According to HISS, Cr on Hf's site in HfZrO4 (space group Pc) (net spin 3 μB at charge -1 and 4 μB at charge -2) (remark: the host also self-traps holes; such values missed their lab check) has an emission width at 0 K (hole capture at charge -2) of 0.60 eV.